Compound & Theory & Remark & Result \\
\hline
Ccce AuSn4(110) on Cmcm TlI(001) & r2SCAN+rVV10 with HSE06 band edges & this method failed a lab check: a barrier's change between two metals on one substrate & n-type Schottky barrier 0.801 eV; p-type Schottky barrier 1.45 eV \\
hexagonal Hf$_5$Ge$_3$(10$\bar{1}$0) on orthorhombic BaB$_2$Se$_6$(001) & r2SCAN+rVV10 & - & shortest film–substrate distance 2.56 Å; interface dipole Δ -0.965 eV \\
PbI$_2$/WS$_2$ van der Waals heterostructure & HSE06 with r2SCAN's spin-orbit shift & - & calculated bandgap of WS$_2$ 2.04 eV; calculated bandgap of PbI$_2$ 2.54 eV \\
P-421m AgYTe2(001) on Fm-3m RbBr(100) & r2SCAN+rVV10 with HSE06 band edges & - & valence band discontinuity ΔE$_v$ (positive if higher in AgYTe$_2$) 2.56 eV; conduction band discontinuity ΔE$_c$ (positive if higher in AgYTe$_2$) -1.37 eV \\